compound; case; functional; remark; result
OH-terminated amorphous Ta2O5 (4.7 OH nm⁻²); "reaction C5H13O3Si* + H2O → C5H14O3Si + OH* at a full inhibitor layer of trimethoxy(propyl)silane (bound by Si(nPr)(OMe)3 + H* → SiC5H13O2* + CH4O; 1.6 per nm²), lateral cell area 1.27 nm², under 10 Pa of gas"; transition-state theory on r2SCAN+rVV10; "this method missed its lab check on layers' densities and losses; one patch of a glass that a learned potential made; the slab has a lower form"; "Arrhenius activation energy of the reaction from the adsorbed state at 250 °C 1.03 eV; log10 of the prefactor of the reaction from the adsorbed state in s⁻¹ at 250 °C 11.8; log10(k/s⁻¹) from the adsorbed state at 250 °C 1.9; common logarithm of the rate coefficient for the reverse process (per second) at 250 °C 5.9; activation energy from the local Arrhenius slope for gaseous product desorption at 250 °C 1.40 eV; lg(A/s⁻¹), desorption of the gaseous product, T = 250 °C 20.0"
amorphous Si3N4 with 4.3 NH2 and 4.3 NH per nm²; "reaction MeSH → SMe* + H* (by S-H scission, opening one of the surface's Si-N bonds; MeSH = methanethiol), 1.16 nm² cell, gas at 10 Pa"; transition-state theory on HSE06-D3(BJ)//r2SCAN+rVV10; "r2SCAN+rVV10 missed its lab check on sticking probabilities; its edge-sharing tetrahedra may be unusually reactive; one patch of a glass that a learned potential made; the slab has a lower form; with estimated vibrations"; "Arrhenius activation energy of the reaction from the adsorbed state at 250 °C 0.70 eV; log10(k/s⁻¹) from the adsorbed state at 250 °C 6.4; common logarithm of the rate coefficient for the reverse process (per second) at 250 °C 7.9; log10 of the gross forward rate per site in s⁻¹ at 250 °C, not corrected for the reverse reaction 0.7"
pristine W(110); "reaction [C2H5S]* + HfCl4 → Cl* + [C2H5S]HfCl3 at a full inhibitor layer of diethyl disulfide (bound by Et2S2 → 2 C2H5S*; 2.7 per nm²), lateral cell area 1.48 nm², under 10 Pa of gas"; transition-state theory on optB88-vdW//r2SCAN+rVV10; "not checked against measurements; from a constrained structure, not a true saddle; with estimated vibrations"; "Arrhenius activation energy of the reaction from the adsorbed state at 250 °C 0.77 eV; log10(k/s⁻¹) from the adsorbed state at 250 °C 4.4; common logarithm of the rate coefficient for the reverse process (per second) at 250 °C 8.3; log10 of the reaction probability per impingement at T = 250 °C -7.6"
methylated amorphous SiO2 with 2.8 Si-CH3/nm² and 1.4 OH/nm² (model of SiOCH); reaction O-H* + Hf(NO3)4 → O-Hf(NO3)3* + HNO3, lateral cell area 1.45 nm², under 10 Pa of gas; transition-state theory on HSE06-D3(BJ)//r2SCAN+rVV10; "r2SCAN+rVV10 missed its lab check on sticking probabilities; one patch of a glass that a learned potential made; the saddle covers only an earlier part of the step; the slab may have a lower form"; "Arrhenius activation energy of the reaction from the adsorbed state at 250 °C 0.35 eV; log10(k/s⁻¹) from the adsorbed state at 250 °C 9.2; log10 of the reaction probability per impingement at T = 250 °C -1.9"